First-principles data

crystal & space group & theory & Γ-point TO mode frequency [cm^-1] & measured \\
\hline
zinc-blende ZnS & - & vdW-DF2 & 235 & zone-centre TO phonon 271 cm⁻¹ (zincblende, 300 K) \\
rock-salt lithium chloride & Fm$\bar{3}$m & GGA-PBE & 167 & zone-centre TO phonon 191 cm⁻¹ (table mostly at 300 K) \\